DFT results

Al_5 cluster on monolayer MoSe2, putative global minimum, unreacted with the surface by r²SCAN+rVV10 (remark: this method missed its lab check) -> energy released per atom when isolated adatoms aggregate into the cluster (positive if exothermic) 0.79 eV, ΔE for detaching one adatom to infinite separation on the surface 1.06 eV, energy per metal atom referenced to the bulk phase of the metal 1.56 eV, Eb = (E_slab + n E_atom − E_cluster/slab)/n 2.18 eV, E_3 + E_2 − EN (adsorbed clusters, N the total number of atoms) 2.19 eV
α-cristobalite SiO2(101) surface with 4.9 single silanol groups/nm², reaction O-SiH2(SiH3)* + NH3 → O-SiH2(NH2)* + SiH4 (co-reactant's ligand exchange; following O-H* + Si3H8 → O-SiH2(SiH3)* + SiH4; the grafted Si is bonded to one O of the surface), lateral cell size 1.63 nm² by transition-state theory on HSE06-D3(BJ)//r²SCAN+rVV10 with a ωB97M-V cluster correction (remark: r2SCAN+rVV10 missed its lab check on barriers; a higher saddle may lie on the way) -> log10 surface reaction rate constant (s⁻¹, from the adsorbed state, 300 °C) -2.4, log10 surface reaction rate constant (s⁻¹, from the adsorbed state, 400 °C) -0.3